transition state for diffusion of B into the Mo/Si-terminated tetragonal MoSi2(110) surface, 1.9 B atoms/nm², between its most stable site on the surface and that up to 2.15 Å deep
functional: rev-vdW-DF2
remark: the highest saddle may be that of a move along the surface; the saddle leads to a state with a displaced host atom
lower of the two B vibrational frequencies perpendicular to the path (host atoms fixed): 286 cm-1
B local vibrational mode (LVM) frequency, higher of two normal to the migration path, host frozen: 909 cm-1